Simulation summary

1. trigonal barium silicide (space group P-3m1), (11-20) slab, 12.2 Å film: DFT-PBE mean nearest-neighbour distance 2.741 Å, film thickness (nucleus to nucleus) 10.87 Å, separation of the closest pair of atoms 2.382 Å
2. As2FeKNi (space group I-4m2), (100) slab, 3.8 Å film: DFT-PBE (remark: doubtful) calculated band gap 0.00 eV
3. HfO2 (space group P21212), (010) surface, 10.3 Å film: optB88-vdW IP 4.22 eV
4. GeC3Si4O16 (space group C2): DFT-PBEsol (remark: doubtful: it includes the strain energy of another functional's geometry) enthalpy of formation -1.89 eV atom⁻¹
5. Cr2MoSi (space group Ama2): DFT-PBE calculated band gap 0.00 eV
6. Mn2SSe (space group R-3m), Br_Se center, 1 in 7: DFT-PBEsol substitutional energy 0.21 eV
7. CuH3K (space group I4/mcm), neutral V_H center (1-fold site), 30-atom cell, from the pure elements: PET-OMat-S (machine-learned potential) ΔE_f 0.20 eV
8. CuGaS2 (space group P3m1), neutral Cu vacancy, under -4.5% of biaxial strain in the (0001) plane, 36-atom cell: DFT-PBE average outward displacement of the defect's nearest neighbors -0.132 Å, maximum change in position of a host atom 0.199 Å
9. aluminum monophosphide, (110)-oriented slab, about 8 Å thick: hybrid DFT (HSE06) IP 6.28 eV
10. Ge7Si (space group Amm2): DFT (r2SCAN) cell parameter a 3.984 Å, unit-cell parameter b 9.782 Å, lattice parameter c 9.746 Å
11. NbW6 (space group C2/m): DFT-PBEsol density of states within about 0.2 eV of the Fermi energy 0.379 states/eV per atom
12. ferroelectric lithium metatantalate, (11-20) slab, 5.2 Å film: DFT-PBE mean nearest-neighbour distance 1.874 Å, film thickness (nucleus to nucleus) 4.896 Å, separation of the closest pair of atoms 1.818 Å
13. TiTaC (space group R3m): DFT-PBEsol B_0 199 GPa
14. nickelous bromide (space group R-3m), nanosheet, 3 layers: PET-OMat-S+D3(BJ) (machine-learned potential) energy of cleavage 0.29 J/m^2
15. RuCuAl2 (space group Cmme), (110) surface, 6.4 Å film: DFT-PBE work function φ 4.66 eV
16. Ge2S8SiSn (space group C2): PET-OMat-S (machine-learned potential) B_0 17 GPa
17. germanium-I, (111) slab, 16.6 Å film, hydrogen-capped: DFT-PBE electron affinity (EA) 4.22 eV
18. BaCo3O6Sr2 (space group C2): DFT (LDA) maximum site-projected spin moment 2.135 μB, energy of mixing ΔE_mix (reference states: BaCoO2 and SrCoO2, both in space group P3121) 0.667 meV/atom
19. CGe2Si3 (space group I-4m2), (100) slab, 7.3 Å film, hydrogen-capped: DFT-PBE electron affinity (EA) 3.55 eV
20. Co2Fe3Pt (space group P4/mmm), (110) slab, 7.8 Å film: DFT-PBE work function φ 4.83 eV
21. CHf2N2Zr (space group P-3m1), neutral V_Zr center, 24-atom cell, from the pure elements: DFT-PBE ΔE_f 2.92 eV
22. Pt3S2Se6Ta (space group Pm), neutral V_Pt center (next to 2 S and 4 Se), 36-atom cell: DFT (r2SCAN) density of states within about 0.4 eV of the Fermi energy 0.309 states/eV per atom
23. La6MgPb (space group P1): PW91 density of states within about 0.4 eV of the Fermi energy 1.309 states/eV per atom
24. HfS8Ti2Zr (space group P2/m), neutral V_S center (next to 2 Hf and 1 Ti), 24-atom cell, from the pure elements: MACE-MPA-0+D3(BJ) (machine-learned potential) ΔE_f 3.32 eV